{"formula": "amorphous SiO2 slab bearing 4.1 OH per square nanometer of surface", "case": "band of the O-H stretch of OH bonded to Si (2 modes per cell) at the reacting site before the step O-H* + Si2Cl6 → O-Si(SiCl3)Cl2* + HCl (SiCl3 = trichlorosilyl), 1.5 nm² supercell", "xc": "r2SCAN+rVV10", "remark": "such values missed their lab check in r2SCAN+rVV10; one small patch, and a learned potential made the glass", "minimum harmonic wavenumber among the band's modes [cm^-1]": 3831, "maximum harmonic wavenumber among the band's modes [cm^-1]": 3861, "harmonic vibrational frequency for an electric field normal to the surface [cm^-1]": 3859, "harmonic vibrational frequency (E ∥ surface) [cm^-1]": 3835}
{"formula": "a-InGaZnO (In:Ga:Zn = 2:1:1)", "case": "Zn atom (bonded to 4 O; 3.82 Å from the defect) at interstitial H (charge -1; as H on metal; nearest metals Zn at 1.6 Å, In at 2.1 Å, Ga at 2.7 Å, Zn at 2.8 Å and In at 3.2 Å)", "xc": "r²SCAN", "remark": "not checked against measurements; a learned potential made the glass; usually not the lowest form at this charge; without the cell's charged background, about 0.2 eV higher per unit of positive charge; with the core hole its sign may differ", "initial-state contribution to the Zn 1s binding energy shift from the average over Zn atoms in the defect-free film [eV]": 0.25, "initial-state contribution to the Zn 1s binding energy shift, referenced to the same atom with no defect present [eV]": -0.01}
{"formula": "free-standing (001) slab of tetragonal (P42/nmc) ZrO2 with 6 cation layers", "case": "Miller indices referred to a 3.6 × 3.6 × 5.2 Å cell, 1 HF adsorbed per 26 Å² surface cell on each side", "xc": "r2SCAN+rVV10", "remark": "not checked against measurements; the film left that phase as it relaxed, and what it became depends on the search; sensitive to the arrangement of H; the k-mesh can miss a band edge", "two-surface average ionization energy (IE) [eV]": 7.96, "χ (mean of both faces) [eV]": 3.50, "theoretical energy gap (counting any surface states) [eV]": 4.46}
{"formula": "aqueous [In(C3H4N2)(H2O)5]³⁺ ion", "case": "octahedral, singlet, ligand bound by 1 ring N, protonated at ring N; ligand, in any protonation state: imidazole", "xc": "B3LYP-D4/C-PCM with 12 explicit outer waters", "⟨r(In–N_ring)⟩ [Å]": 2.189, "average In–OH₂ bond length [Å]": 2.213, "number of solute–H···OH₂ hydrogen bonds to the outer waters": 11, "no. of H-bonds accepted from outer H₂O": 2}
{"formula": "face-centered cubic platinum", "case": "Co substitutional", "xc": "PBEsol", "site-projected magnetic moment at the solute, μ_solute [μB]": 2.1, "defect-induced magnetic moment change ΔM [μB]": 5.1}
{"formula": "gas-phase reaction AlI3 → AlI2 + I", "xc": "a collision-limit estimate on CCSD(T)//PBE0-D3(BJ) with Lindemann falloff", "remark": "not checked against measurements", "log10 of an upper bound on the rate constant in s⁻¹ at 300 °C, in 100 Pa of N2": -16.1}
{"formula": "the reaction MoO2Br2* → MoOBr2* + O* on Mo(321)", "xc": "RPBE//rev-vdW-DF2", "remark": "it probably has a faster way to split; further bonds break past the saddle", "ETS − EIS, with the adsorbed reactant as initial state [eV]": 0.22, "transition-state energy relative to the gas-phase reactant [eV]": -4.19}
{"formula": "Ge(110), with one H on each top Ge atom", "case": "etch step (*Ge)(*GeH)2GeH + H(g) → (*GeH)2GeH2 + *Ge• (H• breaking the Ge-Ge back bond), 1.36 nm² cell", "xc": "rev-vdW-DF2//r2SCAN+rVV10", "remark": "not checked against measurements", "ΔE (separated reactants → product) [eV]": -1.17}
{"formula": "clean Ru(0001) surface", "case": "dichlorobis(cyclopentadienyl)hafnium adsorbed on a full inhibitor layer of (dimethylamino)trimethylsilane (bound by SiMe3(NMe2) → SiC5H14N* + ½ H2; 1.9 per nm²), 1.57 nm² surface unit cell", "xc": "optB88-vdW//r2SCAN+rVV10", "remark": "not checked against measurements", "E_ads of the molecule (negative = bound) [eV]": -0.71}
{"formula": "β-silicon nitride", "case": "Ir interstitial defect, overall spin moment 1 μB when the defect charge is -2, 0 μB when it is -3, metastable arrangement when it is -2", "xc": "DD-r2SCAN", "remark": "one charge is never the lowest (negative U)", "(−2/−3) charge transition level above the VBM [eV]": 4.50, "(−2/−3) charge transition level below the CBM [eV]": 2.45}
{"formula": "first transition state in the aqueous oxidation of the Si-Si bond of SiH-Si at a corner of a ten-atom cage cut from silicon and capped with H, as on a (111) face (a cluster model of silicon) by HO2⁻", "case": "3 further explicit waters, etchant at 1 mol/L, multistep oxidation; at this point: Si-O forms", "xc": "B3LYP-D4/C-PCM", "internuclear distance of the scissile Si–Si bond to the leaving group [Å]": 2.345, "absolute value of the imaginary frequency [cm^-1]": 71}
{"formula": "clean silicon (001) surface with a 2×1 reconstruction", "case": "reaction AsH3(g) → AsH2* + H* (dissociative adsorption) at neighbouring atoms of two dimers in one row (bare Si and bare Si), surface cell area 2.36 nm²", "xc": "HSE06-D3(BJ)//r2SCAN+rVV10", "remark": "not checked against measurements; a state with two lone dangling bonds may have a lower, spin-polarized form", "reaction energy ΔE, separated reactants → product [eV]": -2.42}